Relaxed structures from a DFT study of interstitial H in amorphous In-W oxide (In:W = 5:1)

They can include metastable forms and reference structures, such as a clean host or a free molecule. Learned potentials proposed many of the starting structures, and made any amorphous part.

A periodic cell (HIn50O105W10, charge +1), relaxed in r2SCAN:
166
Lattice="13.115 0 0 0 13.115 0 0 0 13.115" pbc="T T T"
O 1.904 5.608 0.056
In 6.888 11.224 0.159
In 1.607 11.9 0.2
O 5.739 9.362 0.391
O 11.052 10.526 0.361
O 4.682 4.447 0.533
O 10.653 5.672 0.463
W 9.575 9.288 0.471
In 12.379 1.601 0.646
O 6.219 2.217 0.609
In 4.561 0.994 0.718
O 12.867 7.476 0.828
O 6.045 6.699 1.028
W 6.266 4.888 1.206
In 2.743 3.92 1.271
O 5.819 12.51 1.271
O 10.67 13.04 1.273
O 8.392 10.297 1.446
O 0.648 10.383 1.369
O 3.105 12.675 1.511
O 0.326 13.113 1.504
In 9.738 4.049 1.591
O 8.417 2.384 1.784
In 1.698 6.907 1.792
O 10.254 8.312 1.758
O 3.29 8.61 1.773
O 1.031 2.735 2.009
O 13.104 5.426 2.111
O 11.305 2.533 2.224
O 7.975 5.172 2.229
In 11.956 11.609 2.204
O 3.743 2.214 2.293
In 11.438 6.707 2.432
In 5.38 8.498 2.424
In 1.969 0.959 2.605
O 2.917 5.473 2.652
In 9.778 1.057 2.818
In 4.82 11.796 2.91
O 5.717 4.321 3.035
In 1.696 9.822 3.121
In 12.731 3.759 3.223
O 6.242 10.254 3.179
O 10.708 4.834 3.421
O 10.369 10.616 3.365
O 1.1 7.912 3.501
In 8.294 10.906 3.522
O 8.178 12.974 3.488
O 3.242 10.851 3.881
O 5.492 7.136 3.986
O 0.01 10.832 3.971
O 11.719 13.065 3.957
In 4.914 2.38 4.07
In 7.231 5.673 4.113
O 4.485 0.308 4.175
O 1.368 0.167 4.418
In 4.034 5.496 4.353
O 8.788 7.223 4.393
O 11.585 7.536 4.413
O 9.514 1.978 4.676
In 11.512 9.664 4.751
O 3.448 3.555 4.992
O 0.137 4.579 5.07
In 0.366 6.788 5.109
In 10.159 3.87 5.242
W 12.886 12.643 5.245
In 8.052 0.659 5.423
In 3.16 12.305 5.43
O 6.357 2.202 5.624
O 8.314 4.693 5.57
O 8.07 11.19 5.573
O 2.375 6.177 5.676
O 5.733 5.42 5.848
W 9.645 7.284 5.973
O 6.636 9.106 5.989
O 4.855 11.185 6.084
In 1.903 4.121 6.249
O 11.978 11.258 6.233
O 12.619 0.917 6.301
In 5.614 7.411 6.391
O 10.385 8.867 6.356
O 1.337 11.785 6.441
O 10.688 5.931 6.583
O 0.684 8.392 6.573
W 6.528 10.835 6.55
O 6.776 12.864 6.826
In 6.931 3.919 6.93
O 3.348 0.596 7.006
O 9.518 0.261 7.149
O 8.295 7.27 7.129
O 10.56 3.263 7.167
In 5.334 1.119 7.377
O 4.04 8.323 7.365
In 0.208 10.174 7.493
In 2.278 7.26 7.556
O 1.082 3.087 7.802
In 12.193 2.265 7.937
O 3.384 5.049 7.893
O 5.176 3.144 8.001
In 1.704 0.027 8.134
O 0.619 6.009 8.107
O 7.572 2.044 8.183
O 6.519 10.556 8.315
O 7.987 4.81 8.572
In 10.116 4.751 8.615
O 6.03 7.057 8.555
W 8.828 0.859 8.65
O 13.066 0.715 8.985
H 5.87 6.187 8.968
O 0.936 11.304 9.084
In 8.041 7.541 9.21
O 12.495 9.1 9.243
O 5.255 13.08 9.244
W 4.124 4.096 9.257
In 12.405 7.06 9.259
O 9.004 9.375 9.299
In 4.643 8.618 9.411
O 10.16 1.691 9.523
O 11.928 3.801 9.471
In 0.825 4.404 9.517
O 10.348 6.764 9.535
O 2.432 8.097 9.57
O 3.845 10.646 9.644
O 8.202 12.67 9.694
O 2.713 0.039 10.017
O 3.663 2.477 9.987
O 5.49 4.894 10.083
In 7.619 10.701 10.135
In 10.763 9.693 10.217
O 2.756 4.912 10.347
O 6.518 8.893 10.431
In 1.8 10.006 10.47
W 4.434 12.204 10.512
In 7.554 4.328 10.61
O 10.847 11.686 10.566
In 12.716 12.615 10.6
O 1.188 2.665 10.697
O 9.685 4.498 10.803
O 0.172 6.089 10.95
O 7.748 6.442 11.005
In 11.004 2.861 11.212
W 2.434 1.58 11.273
O 7.512 2.358 11.266
In 2.328 6.718 11.352
O 5.934 11.538 11.356
O 4.328 7.68 11.557
O 4.185 0.444 11.838
In 9.794 6.439 11.764
O 0.296 10.929 11.762
O 11.555 0.833 11.901
O 1.181 0.428 12.013
O 10.811 8.479 11.986
O 3.131 11.043 12.039
O 8.649 10.705 12.096
In 6.421 7.711 12.183
O 1.71 8.598 12.172
In 10.106 12.401 12.429
O 12.442 3.41 12.648
O 2.946 2.372 12.821
O 8.172 0.204 12.896
O 9.629 2.722 12.856
O 8.462 8.017 12.894
In 3.672 9.224 12.911
In 12.84 9.23 12.92
W 7.893 1.981 13.028
O 7.36 4.418 12.953
In 12.838 5.407 13.015

A periodic cell (HIn50O105W10, charge +1), relaxed in HSE06:
166
Lattice="13.115 0 0 0 13.115 0 0 0 13.115" pbc="T T T"
O 1.908 5.608 0.063
In 6.876 11.203 0.161
In 1.602 11.913 0.189
O 10.654 5.68 0.45
O 5.737 9.35 0.383
O 11.043 10.532 0.368
W 9.579 9.297 0.46
O 6.22 2.143 0.584
O 4.7 4.423 0.573
In 4.548 0.971 0.72
In 12.343 1.618 0.654
O 12.878 7.492 0.834
O 6.049 6.695 1.001
W 6.27 4.903 1.227
In 2.752 3.91 1.284
O 5.791 12.474 1.26
O 10.66 13.056 1.288
O 8.389 10.28 1.441
O 0.651 10.409 1.362
O 0.309 0.021 1.477
O 3.079 12.689 1.503
In 9.73 4.069 1.591
O 10.239 8.305 1.729
O 8.413 2.41 1.777
In 1.706 6.904 1.785
O 3.304 8.608 1.754
O 1.038 2.752 2.041
O 13.089 5.436 2.097
O 11.3 2.549 2.236
O 7.968 5.198 2.242
In 11.949 11.634 2.208
O 3.737 2.195 2.295
In 11.44 6.719 2.421
In 5.37 8.503 2.425
In 1.944 0.959 2.594
O 2.91 5.468 2.65
In 9.754 1.083 2.813
In 4.822 11.794 2.918
O 5.728 4.326 3.039
In 1.689 9.837 3.108
In 12.727 3.783 3.218
O 6.237 10.253 3.162
O 10.362 10.625 3.346
O 10.703 4.839 3.421
O 1.167 7.919 3.495
In 8.292 10.919 3.505
O 8.19 12.977 3.508
O 3.233 10.861 3.858
O 5.484 7.122 3.957
O 0 10.83 3.951
O 11.74 13.062 3.973
In 4.883 2.374 4.077
In 7.22 5.686 4.125
O 4.491 0.298 4.178
In 4.029 5.507 4.343
O 1.373 0.154 4.406
O 8.775 7.222 4.439
O 11.626 7.568 4.372
O 9.494 1.99 4.671
In 11.493 9.68 4.729
O 3.448 3.576 4.987
O 0.178 4.625 5.032
In 0.396 6.819 5.084
In 10.127 3.879 5.238
W 12.905 12.633 5.244
In 8.025 0.695 5.413
In 3.171 12.29 5.427
O 8.046 11.116 5.55
O 6.329 2.208 5.622
O 8.277 4.666 5.561
O 2.389 6.191 5.698
O 5.725 5.435 5.853
W 9.639 7.302 6
O 6.593 9.069 6.027
O 4.845 11.147 6.086
In 1.903 4.142 6.233
O 11.999 11.242 6.219
O 12.642 0.891 6.304
O 10.402 8.872 6.339
In 5.582 7.39 6.438
O 1.345 11.772 6.429
W 6.521 10.811 6.534
O 10.675 5.946 6.554
O 0.7 8.392 6.571
O 6.74 12.848 6.745
In 6.903 3.911 6.928
O 3.355 0.557 7.016
O 9.498 0.254 7.14
O 10.627 3.299 7.145
O 8.33 7.281 7.183
In 5.332 1.096 7.377
O 4.028 8.288 7.42
In 0.2 10.159 7.485
In 2.251 7.271 7.574
O 1.067 3.134 7.782
In 12.225 2.264 7.931
O 3.393 5.009 7.895
O 5.175 3.115 8.016
In 1.719 13.085 8.139
O 7.561 1.994 8.162
O 0.619 6.034 8.158
O 6.572 10.583 8.293
W 8.834 0.85 8.643
O 8.005 4.74 8.559
In 10.125 4.731 8.622
O 6.041 7.05 8.579
O 13.09 0.698 8.974
H 5.878 6.184 8.996
O 0.951 11.266 9.07
In 8.03 7.576 9.239
O 12.453 9.095 9.214
O 5.258 13.056 9.25
W 4.127 4.084 9.258
In 12.405 7.067 9.306
In 4.624 8.598 9.445
O 9.009 9.379 9.357
O 10.148 1.703 9.504
O 11.935 3.779 9.482
In 0.825 4.406 9.518
O 10.365 6.735 9.55
O 2.416 8.104 9.592
O 3.863 10.64 9.667
O 8.224 12.66 9.678
O 2.732 0.038 10.01
O 3.674 2.481 10.009
O 5.495 4.884 10.059
In 7.614 10.712 10.141
In 10.776 9.72 10.232
O 2.763 4.92 10.335
O 6.511 8.9 10.428
In 1.808 10.01 10.483
W 4.436 12.201 10.515
In 7.563 4.332 10.594
O 10.862 11.699 10.597
In 12.715 12.635 10.608
O 1.214 2.66 10.686
O 9.685 4.501 10.802
O 0.175 6.083 10.972
O 7.75 6.438 11.005
In 10.997 2.868 11.219
W 2.441 1.577 11.271
O 7.522 2.384 11.269
In 2.322 6.714 11.358
O 5.931 11.545 11.363
O 4.329 7.685 11.553
O 4.177 0.437 11.837
In 9.801 6.441 11.755
O 0.297 10.927 11.752
O 11.549 0.843 11.909
O 1.19 0.415 11.98
O 10.825 8.5 11.985
O 3.128 11.036 12.046
O 8.641 10.732 12.109
In 6.425 7.721 12.18
O 1.714 8.597 12.175
In 10.103 12.418 12.443
O 12.438 3.412 12.651
O 2.928 2.358 12.82
O 8.475 8.046 12.85
O 8.198 0.244 12.887
O 9.631 2.748 12.863
In 3.672 9.22 12.906
In 12.851 9.242 12.932
W 7.892 2.005 13.021
O 7.347 4.383 12.993
In 12.843 5.403 13.023

A periodic cell (HIn50O105W10, charge -1), relaxed in r2SCAN:
166
Lattice="13.115 0 0 0 13.115 0 0 0 13.115" pbc="T T T"
O 1.935 5.608 0.107
In 6.917 11.245 0.117
In 1.635 11.954 0.123
O 5.778 9.359 0.35
O 6.292 2.113 0.446
O 10.691 5.685 0.445
W 9.584 9.28 0.45
O 11.067 10.517 0.362
In 4.564 1.008 0.614
In 12.396 1.589 0.609
O 4.802 4.405 0.563
O 12.902 7.503 0.872
O 6.129 6.691 0.996
In 2.827 3.92 1.232
W 6.377 4.891 1.212
O 5.815 12.519 1.2
O 10.732 13.045 1.243
O 0.696 10.419 1.342
O 8.411 10.295 1.433
O 0.376 0.027 1.475
O 3.13 12.689 1.48
In 9.803 4.036 1.565
O 10.257 8.303 1.742
O 8.465 2.375 1.78
In 1.734 6.897 1.83
O 3.337 8.664 1.779
O 1.116 2.776 2.012
O 0.023 5.438 2.135
O 3.826 2.204 2.247
O 11.374 2.515 2.241
O 8.071 5.212 2.234
In 12.008 11.611 2.172
In 11.454 6.705 2.417
In 5.44 8.545 2.377
In 2.01 0.981 2.573
O 3.033 5.492 2.622
In 9.85 1.046 2.825
In 4.813 11.841 2.846
O 5.828 4.327 3.034
In 1.762 9.848 3.087
O 6.257 10.321 3.125
In 12.788 3.751 3.227
O 10.749 4.819 3.409
O 10.389 10.619 3.36
O 8.196 13.022 3.427
O 1.197 7.934 3.533
In 8.31 10.951 3.518
O 5.567 7.195 3.935
O 0.07 10.848 3.937
O 3.252 10.944 3.883
O 11.751 13.032 3.893
In 4.998 2.393 4.043
In 7.288 5.752 4.094
O 4.579 0.324 4.165
O 8.894 7.256 4.324
O 1.38 0.274 4.418
In 4.081 5.53 4.37
O 11.667 7.544 4.382
O 9.54 1.966 4.684
In 11.583 9.685 4.72
O 3.53 3.554 4.931
O 0.211 4.546 5.069
In 0.439 6.778 5.129
In 10.159 3.871 5.231
W 12.914 12.661 5.221
In 8.009 0.683 5.4
In 3.217 12.403 5.45
O 8.327 4.73 5.542
O 8.029 11.4 5.541
O 2.426 6.122 5.648
O 6.391 2.317 5.669
O 5.766 5.563 5.839
O 6.682 9.295 5.823
W 9.8 7.281 5.885
O 12.454 0.905 6.228
In 1.965 3.953 6.215
O 4.726 11.149 6.249
O 12.058 11.243 6.209
In 5.717 7.588 6.335
O 10.521 8.863 6.338
O 1.366 11.922 6.439
O 10.798 5.884 6.463
W 6.474 10.977 6.543
O 0.79 8.371 6.591
O 6.583 12.965 6.727
In 6.927 4.073 6.938
O 3.381 0.772 6.96
O 8.476 7.251 7.046
O 9.336 0.35 7.227
O 10.456 3.273 7.186
O 4.05 8.179 7.394
In 5.312 1.351 7.511
In 0.322 10.176 7.477
O 0.995 2.737 7.618
In 2.307 7.043 7.59
In 12.051 2.199 7.933
O 5.166 3.467 7.995
O 2.84 4.754 7.998
In 1.675 0.304 8.061
O 0.49 5.962 8.071
H 6.406 7.583 8.111
O 6.633 10.609 8.262
O 7.412 2.06 8.353
In 10.187 4.792 8.624
O 8.015 4.939 8.588
W 8.736 0.914 8.775
O 12.931 0.613 8.898
In 7.96 7.41 9.116
O 0.999 11.312 9.056
O 4.846 6.135 9.171
O 12.53 9.095 9.241
O 5.277 13.027 9.182
In 1.025 4.256 9.262
In 12.475 7.05 9.349
O 12.011 3.805 9.42
W 4.309 4.455 9.405
In 4.572 8.392 9.434
O 8.972 9.246 9.37
O 10.153 1.733 9.522
O 10.402 6.757 9.539
O 2.37 8.014 9.57
O 3.883 10.55 9.633
O 8.224 12.634 9.753
O 2.744 0.02 9.907
O 3.609 2.47 9.864
In 7.597 10.609 10.133
In 10.769 9.661 10.17
O 6.451 8.761 10.334
In 1.802 9.977 10.432
W 4.419 12.155 10.437
O 2.801 4.873 10.498
O 1.132 2.621 10.616
In 7.611 4.258 10.622
O 10.904 11.648 10.554
In 12.8 12.598 10.588
O 5.552 4.102 10.664
O 9.738 4.49 10.796
O 0.191 6.126 11.03
O 7.739 6.396 10.991
W 2.541 1.663 11.114
O 7.817 2.244 11.225
In 11.102 2.88 11.194
O 5.947 11.484 11.299
In 2.304 6.696 11.388
O 4.306 7.652 11.63
In 9.811 6.452 11.73
O 0.314 10.9 11.749
O 4.208 0.388 11.766
O 1.253 0.414 11.9
O 11.595 0.825 11.86
O 10.835 8.479 11.98
O 3.146 11.035 12.001
O 8.666 10.665 12.072
In 6.423 7.677 12.151
O 1.728 8.603 12.174
In 10.171 12.374 12.394
O 3.012 2.402 12.726
O 12.498 3.412 12.672
O 8.268 0.146 12.94
O 9.771 2.703 12.894
O 8.478 8.005 12.862
In 3.684 9.244 12.899
In 12.87 9.229 12.917
W 8.006 1.934 13.022
O 7.486 4.338 13.002
In 12.873 5.41 13.025

A periodic cell (HIn50O105W10, charge -1), relaxed in HSE06:
166
Lattice="13.115 0 0 0 13.115 0 0 0 13.115" pbc="T T T"
O 1.931 5.614 0.102
In 6.911 11.23 0.122
In 1.642 11.977 0.116
O 5.782 9.347 0.346
O 10.68 5.697 0.436
W 9.588 9.293 0.426
O 11.066 10.529 0.36
O 6.297 2.084 0.494
In 4.557 1.012 0.626
In 12.374 1.614 0.632
O 4.799 4.397 0.593
O 12.906 7.538 0.879
O 6.127 6.682 0.969
In 2.82 3.921 1.237
W 6.365 4.898 1.227
O 5.791 12.495 1.184
O 0.705 10.454 1.319
O 10.722 13.062 1.269
O 8.414 10.292 1.416
O 0.363 0.051 1.46
O 3.114 12.717 1.476
In 9.788 4.057 1.577
O 10.238 8.309 1.71
O 8.47 2.396 1.798
In 1.729 6.899 1.813
O 3.349 8.671 1.763
O 1.115 2.793 2.033
O 0 5.456 2.102
O 8.049 5.228 2.244
In 12.006 11.64 2.169
O 3.809 2.204 2.254
O 11.371 2.528 2.261
In 11.448 6.724 2.393
In 5.432 8.556 2.38
In 1.99 0.992 2.569
O 3.008 5.492 2.619
In 9.838 1.074 2.84
In 4.814 11.85 2.844
O 5.822 4.337 3.042
In 1.756 9.864 3.059
O 6.256 10.328 3.109
In 12.778 3.787 3.21
O 10.373 10.648 3.334
O 10.737 4.831 3.4
O 1.239 7.95 3.509
In 8.304 10.974 3.491
O 8.203 13.037 3.456
O 3.252 10.945 3.846
O 5.557 7.186 3.905
O 0.052 10.841 3.901
O 11.772 13.034 3.92
In 4.969 2.399 4.048
In 7.279 5.761 4.104
O 4.573 0.328 4.158
In 4.077 5.545 4.348
O 11.683 7.584 4.328
O 1.392 0.247 4.405
O 8.87 7.26 4.368
O 9.526 1.983 4.696
In 11.549 9.706 4.679
O 3.529 3.58 4.932
O 0.256 4.619 5.002
In 0.463 6.811 5.083
In 10.135 3.889 5.24
W 12.94 12.635 5.216
In 7.992 0.708 5.403
In 3.231 12.381 5.429
O 8.289 4.699 5.538
O 8.017 11.346 5.519
O 2.448 6.156 5.649
O 6.358 2.308 5.674
O 5.758 5.575 5.831
W 9.836 7.281 5.881
O 6.663 9.251 5.853
In 1.961 4.016 6.191
O 4.753 11.13 6.205
O 12.076 11.212 6.189
O 12.515 0.844 6.264
O 10.839 5.872 6.345
O 10.567 8.857 6.318
In 5.686 7.568 6.365
O 1.385 11.833 6.382
W 6.488 10.949 6.522
O 0.801 8.327 6.584
O 6.58 12.947 6.692
In 6.891 4.068 6.935
O 3.371 0.674 7.004
O 8.595 7.218 7.114
O 9.339 0.334 7.204
O 10.527 3.293 7.18
O 4.052 8.172 7.432
In 5.303 1.314 7.502
In 0.277 10.103 7.453
O 0.929 2.896 7.576
In 2.302 7.046 7.602
In 12.103 2.19 7.936
O 5.162 3.433 8.01
O 2.874 4.769 7.976
In 1.716 0.031 8.101
H 6.452 7.51 8.101
O 0.517 5.99 8.161
O 6.663 10.62 8.24
O 7.409 1.991 8.355
O 8.016 4.847 8.589
In 10.168 4.721 8.674
W 8.747 0.88 8.754
O 13.023 0.611 8.912
O 1.036 11.228 8.996
In 7.983 7.43 9.13
In 1.023 4.247 9.247
O 4.853 6.126 9.158
O 12.452 9.082 9.187
O 5.274 13.016 9.205
W 4.296 4.465 9.387
In 12.445 7.05 9.389
O 8.983 9.251 9.412
O 10.135 1.72 9.516
O 12.003 3.771 9.464
In 4.562 8.381 9.458
O 10.395 6.696 9.554
O 2.373 8.034 9.585
O 3.9 10.562 9.666
O 8.248 12.603 9.729
O 2.758 0.002 9.947
O 3.61 2.477 9.894
In 7.589 10.606 10.129
In 10.772 9.71 10.188
O 6.448 8.754 10.319
In 1.837 9.992 10.447
O 2.785 4.901 10.465
W 4.437 12.158 10.468
O 1.156 2.636 10.633
O 5.53 4.123 10.647
In 7.585 4.257 10.624
O 10.918 11.681 10.59
In 12.785 12.653 10.629
O 9.708 4.474 10.822
O 7.741 6.397 10.981
W 2.546 1.669 11.117
O 0.162 6.197 11.086
In 11.078 2.882 11.219
O 7.786 2.265 11.269
O 5.961 11.482 11.311
In 2.284 6.707 11.387
O 4.307 7.66 11.627
In 9.802 6.447 11.729
O 0.328 10.908 11.711
O 4.219 0.391 11.779
O 1.248 0.422 11.898
O 11.576 0.844 11.889
O 10.838 8.507 11.971
O 3.16 11.037 12.023
In 6.425 7.68 12.143
O 8.665 10.688 12.075
O 1.738 8.618 12.176
In 10.159 12.393 12.422
O 3.005 2.396 12.729
O 12.475 3.423 12.688
O 8.486 8.031 12.824
O 9.755 2.719 12.918
In 3.693 9.24 12.898
In 12.886 9.251 12.914
O 8.278 0.175 12.957
W 7.998 1.952 13.046
O 7.462 4.32 13.032
In 12.866 5.417 13.026

A periodic cell (HIn50O105W10, charge +1), relaxed in r2SCAN:
166
Lattice="13.115 0 0 0 13.115 0 0 0 13.115" pbc="T T T"
O 1.918 5.582 0.053
In 6.897 11.198 0.173
In 1.623 11.878 0.184
O 10.662 5.66 0.396
O 5.743 9.345 0.404
O 11.071 10.507 0.363
O 4.696 4.443 0.51
W 9.598 9.268 0.465
In 12.408 1.598 0.633
O 6.229 2.213 0.601
In 4.579 0.968 0.689
O 12.884 7.458 0.823
O 6.054 6.684 1.03
In 2.753 3.9 1.248
W 6.268 4.875 1.21
O 5.843 12.504 1.278
O 10.688 13.027 1.273
O 8.403 10.258 1.446
O 0.667 10.365 1.36
O 3.122 12.644 1.497
O 0.343 13.095 1.49
In 9.748 4.058 1.567
O 10.269 8.282 1.75
O 8.444 2.379 1.773
In 1.713 6.882 1.788
O 3.293 8.588 1.767
O 1.043 2.708 1.996
O 13.108 5.398 2.094
O 3.748 2.197 2.247
O 11.316 2.528 2.207
O 7.993 5.18 2.224
In 11.973 11.595 2.197
In 11.465 6.696 2.43
In 5.384 8.492 2.431
In 1.989 0.929 2.596
O 2.932 5.445 2.643
In 9.801 1.053 2.812
In 4.815 11.772 2.892
O 5.734 4.293 3.01
In 1.705 9.792 3.112
In 12.744 3.736 3.215
O 6.255 10.25 3.176
O 10.714 4.826 3.408
O 10.384 10.588 3.353
O 1.09 7.884 3.495
In 8.311 10.885 3.504
O 8.211 12.953 3.475
O 3.263 10.798 3.886
O 11.722 13.046 3.948
In 4.892 2.35 4.025
O 5.515 7.113 3.956
O 0.025 10.817 3.959
O 4.414 0.291 4.125
In 7.252 5.708 4.102
In 4.047 5.498 4.347
O 1.365 0.154 4.409
O 11.59 7.519 4.419
O 8.794 7.24 4.455
O 9.531 1.958 4.681
In 11.532 9.652 4.742
O 3.468 3.542 4.977
O 0.144 4.55 5.062
In 0.371 6.761 5.117
In 10.158 3.86 5.236
W 12.888 12.635 5.241
In 8.094 0.599 5.42
In 3.158 12.264 5.416
O 6.33 2.092 5.557
O 8.295 4.655 5.553
O 8.098 11.178 5.56
O 2.378 6.142 5.663
O 5.739 5.4 5.812
W 9.708 7.283 6.002
O 6.647 9.075 5.993
O 4.919 11.232 6.079
In 1.92 4.09 6.24
O 11.989 11.246 6.225
O 12.61 0.913 6.29
O 10.453 8.863 6.385
O 1.338 11.767 6.425
In 5.653 7.362 6.508
W 6.573 10.798 6.548
O 10.74 5.892 6.557
O 0.689 8.355 6.582
In 6.849 3.789 6.773
O 6.865 12.858 6.893
O 3.347 0.56 6.985
O 9.589 0.216 7.131
O 10.528 3.27 7.188
O 8.432 7.228 7.227
O 4.025 8.316 7.348
In 5.329 1.032 7.37
In 2.305 7.214 7.548
In 0.227 10.152 7.477
O 1.08 3.054 7.78
In 12.182 2.245 7.941
O 3.448 5.037 7.882
O 5.198 3.07 7.984
In 1.714 0.004 8.125
O 7.689 2.103 8.097
O 0.646 5.966 8.089
O 6.595 10.522 8.31
H 7.288 5.601 8.449
O 7.829 4.778 8.504
O 6.105 7.068 8.541
W 8.88 0.867 8.6
In 10.174 4.801 8.594
O 13.076 0.685 8.969
O 0.975 11.273 9.063
W 4.163 4.06 9.249
In 7.922 7.777 9.243
O 5.25 13.007 9.227
In 12.493 7.06 9.268
O 12.545 9.097 9.257
O 9.044 9.481 9.309
In 4.69 8.485 9.405
O 10.236 1.649 9.483
O 11.947 3.795 9.466
In 0.853 4.365 9.503
O 10.444 6.747 9.541
O 2.44 8.031 9.573
O 3.895 10.564 9.669
O 8.207 12.738 9.689
O 3.641 2.428 9.925
O 2.722 13.102 10.011
O 5.488 4.754 10.192
In 10.816 9.699 10.225
In 7.637 10.79 10.161
O 2.777 4.863 10.328
In 1.821 9.956 10.446
O 6.532 8.963 10.506
W 4.428 12.148 10.509
O 10.867 11.691 10.572
In 12.739 12.609 10.602
O 1.185 2.627 10.684
In 7.511 4.334 10.693
O 9.634 4.455 10.682
O 0.216 6.06 10.948
O 7.785 6.461 10.952
In 11.004 2.848 11.19
W 2.452 1.557 11.25
O 7.527 2.337 11.263
In 2.363 6.671 11.348
O 5.949 11.561 11.381
O 4.359 7.638 11.562
In 9.821 6.434 11.695
O 0.317 10.899 11.741
O 4.184 0.42 11.824
O 11.568 0.83 11.9
O 1.196 0.406 12.004
O 10.834 8.474 11.977
O 3.147 11.018 12.035
O 8.668 10.718 12.111
In 6.445 7.691 12.197
O 1.733 8.564 12.163
In 10.126 12.397 12.436
O 12.446 3.399 12.623
O 2.963 2.367 12.785
O 9.632 2.75 12.828
O 8.194 0.202 12.906
O 8.486 8.009 12.874
In 3.686 9.194 12.899
In 12.867 9.211 12.913
W 7.906 1.973 13.027
O 7.381 4.42 12.955
In 12.848 5.392 12.998

A periodic cell (HIn50O105W10, charge +1), relaxed in HSE06:
166
Lattice="13.115 0 0 0 13.115 0 0 0 13.115" pbc="T T T"
O 1.922 5.581 0.064
In 6.883 11.176 0.172
In 1.617 11.89 0.173
O 10.665 5.667 0.38
O 5.738 9.335 0.399
O 11.064 10.515 0.372
O 4.709 4.415 0.549
W 9.6 9.277 0.459
In 12.37 1.614 0.646
O 6.232 2.141 0.569
In 4.566 0.949 0.69
O 12.894 7.474 0.832
O 6.059 6.671 0.989
W 6.271 4.883 1.223
In 2.758 3.891 1.263
O 5.816 12.472 1.261
O 10.675 13.042 1.291
O 8.401 10.248 1.441
O 0.669 10.391 1.353
O 0.323 0 1.464
O 3.096 12.66 1.491
In 9.742 4.075 1.564
O 10.256 8.276 1.725
O 3.301 8.588 1.749
O 8.439 2.401 1.761
In 1.72 6.879 1.784
O 1.043 2.725 2.024
O 13.089 5.411 2.084
O 11.308 2.542 2.222
O 7.986 5.2 2.227
In 11.963 11.617 2.201
O 3.738 2.176 2.253
In 11.465 6.709 2.425
In 5.372 8.501 2.426
In 1.956 0.931 2.58
O 2.918 5.437 2.648
In 9.772 1.077 2.808
In 4.813 11.777 2.894
O 5.748 4.289 3.009
In 1.696 9.807 3.098
In 12.735 3.761 3.212
O 6.244 10.253 3.157
O 10.371 10.601 3.342
O 10.704 4.83 3.412
O 1.155 7.891 3.491
In 8.303 10.9 3.489
O 8.213 12.958 3.492
O 5.513 7.084 3.891
O 0.01 10.811 3.94
O 3.25 10.813 3.859
In 4.865 2.346 4.03
O 11.741 13.042 3.965
O 4.442 0.277 4.14
In 7.24 5.718 4.103
In 4.045 5.514 4.339
O 1.37 0.14 4.395
O 11.627 7.548 4.386
O 8.783 7.231 4.496
O 9.504 1.967 4.678
In 11.508 9.665 4.723
O 3.477 3.566 4.978
O 0.185 4.594 5.025
In 0.402 6.789 5.091
In 10.118 3.863 5.234
W 12.906 12.622 5.239
In 8.055 0.632 5.409
In 3.167 12.253 5.409
O 8.256 4.635 5.544
O 8.058 11.114 5.537
O 6.303 2.11 5.555
O 2.395 6.154 5.684
O 5.731 5.43 5.815
W 9.69 7.297 6.032
O 6.588 9.043 6.007
O 4.886 11.182 6.099
In 1.922 4.111 6.223
O 12.01 11.227 6.212
O 12.635 0.882 6.296
O 10.453 8.867 6.367
O 1.347 11.751 6.407
O 10.715 5.91 6.548
W 6.55 10.771 6.532
In 5.632 7.342 6.575
O 0.705 8.35 6.581
In 6.815 3.791 6.773
O 6.81 12.84 6.811
O 3.345 0.528 6.991
O 9.562 0.204 7.117
O 10.602 3.302 7.166
O 8.439 7.246 7.271
In 5.316 1.018 7.368
O 4.014 8.291 7.4
In 0.225 10.135 7.466
In 2.286 7.225 7.563
O 1.072 3.102 7.762
In 12.221 2.24 7.938
O 3.472 5.005 7.893
O 5.204 3.044 8.001
O 7.702 2.076 8.068
O 0.657 5.987 8.139
In 1.73 13.054 8.132
O 6.643 10.529 8.287
H 7.37 5.592 8.425
O 7.86 4.75 8.492
W 8.892 0.863 8.588
In 10.211 4.781 8.607
O 6.098 7.075 8.584
O 13.105 0.665 8.963
O 0.999 11.228 9.044
O 12.499 9.096 9.224
O 5.251 12.99 9.229
W 4.171 4.049 9.259
In 12.515 7.073 9.317
In 7.895 7.797 9.272
In 4.67 8.474 9.439
O 9.04 9.468 9.37
O 10.242 1.649 9.461
O 11.966 3.766 9.482
In 0.862 4.366 9.507
O 10.49 6.709 9.561
O 2.424 8.038 9.596
O 3.909 10.564 9.693
O 8.216 12.733 9.658
O 3.65 2.428 9.943
O 2.739 13.101 10.007
O 5.504 4.733 10.18
In 10.822 9.719 10.235
In 7.633 10.8 10.164
O 2.791 4.869 10.324
O 6.517 8.978 10.517
In 1.831 9.962 10.462
W 4.431 12.15 10.512
O 10.878 11.698 10.6
In 12.732 12.628 10.613
O 1.212 2.624 10.678
In 7.526 4.345 10.69
O 9.64 4.454 10.676
O 0.23 6.051 10.972
O 7.798 6.464 10.964
W 2.458 1.552 11.25
In 10.999 2.851 11.198
O 7.55 2.358 11.256
In 2.361 6.668 11.359
O 5.948 11.574 11.384
O 4.356 7.643 11.563
In 9.838 6.438 11.683
O 0.317 10.898 11.73
O 4.177 0.416 11.823
O 11.561 0.838 11.911
O 1.204 0.393 11.972
O 10.844 8.495 11.978
O 3.144 11.012 12.043
O 8.658 10.746 12.123
In 6.447 7.703 12.198
O 1.734 8.565 12.167
In 10.124 12.408 12.452
O 12.441 3.401 12.631
O 2.945 2.351 12.787
O 9.636 2.777 12.835
O 8.493 8.044 12.842
O 8.223 0.24 12.892
In 3.683 9.191 12.896
In 12.876 9.222 12.926
W 7.907 1.994 13.015
O 7.364 4.378 12.978
In 12.854 5.388 13.009
